Simulation summary

Calculations on a neutral N-site vacancy (V_N) (site 2 of 6) in In3GaAl2N6 (P3m1) (simulation box of 36 atoms) with r2SCAN yield an average outward relaxation of the first-neighbor shell around the defect of 0.039 Å and a largest displacement of a host atom of 0.057 Å.

With HSE06, we obtain for Sc2GaAlO6 (R3) a theoretical band gap of 5.71 eV.

Calculations on a zinc-blende Si0.5Ge0.5(110) slab (F-43m) (9.9-Å-thick slab passivated with hydrogen) with HSE06@PBE yield a theoretical band gap of 1.77 eV. Experiment gives Si0.5Ge0.5 (alloy, amorphous) an optical gap of 1.45 eV (film, hydrogenated a-Si,Ge:H, about 50 at.% Ge, glow discharge, Tauc plot).

Calculations on a neutral Al-site vacancy (V_Al) (next to 4 As) in GaAl3PAs3 (Pm) (32-site supercell, all Δμ = 0 relative to the elemental phases) with PBEsol yield a formation energy of 3.85 eV.

With PBEsol, we obtain for CsInTe3 (P2_1/c) a cell volume per atom of 40.2 Å³ per atom.

With PBE, we obtain for the (100) surface of rammelsbergite (nickel diarsenide) (4.7 Å thick film) a work function Φ of 4.74 eV.

Calculations on ordered GaTe0.25Se0.75 (Cm) with r2SCAN+D3(BJ) yield a me* of 0.17 m_e.

With vdW-DF-cx, we obtain for a 2D form of skippenite (Bi2Se2Te) (3-layer-thick film) a conduction band minimum below the vacuum level of 4.95 eV.

Calculations on the (110) surface of FeCo2Ni2 (I4/mmm) (3.5 Å film) with PBE yield an electronic DOS in a window of about ±0.2 eV centered on the Fermi energy of 1.544 states/eV per atom, a spin polarization near EF of -75.94 % and a largest single-site spin moment (m_max) of 2.911 μB.

With r2SCAN, we obtain for Ba substituting for Th in ThOs2B2 (Fddd) (1 in 6) a cell length a of 6.586 Å, a length of lattice vector b of 9.127 Å, a unit-cell parameter c of 10.19 Å, an average distance from the impurity site to the 10 nearest atoms of 3.081 Å and a change in cell volume per atom of 1.014 %.

Calculations on Si4Ge3C (P-43m) with WC yield an electronic DOS in a window of about ±0.4 eV centered on the Fermi energy of 0.105 states/eV per atom.

Calculations on HfSn3O8 (C2) with vdW-DF (remark: doubtful: it relaxed to a cell whose proportions differ from the given one's by over 8%) yield a heat of formation of -1.83 eV/atom.